Calculated properties

When the gas-phase reaction BiH2(hmds) → BiH2 + hmds (hmds: bis(trimethylsilyl)amido) is calculated with a collision-limit estimate on ωB97M(2)//PBE0-D3(BJ) (remark: not checked against measurements), the upper-bound log10 k(p→∞) at 200 °C, with k in s⁻¹ is -7.8, the upper-bound log10 k(p→∞) at 300 °C, with k in s⁻¹ is -3.0 and the upper-bound log10 k(p→∞) at 400 °C, with k in s⁻¹ is 0.3.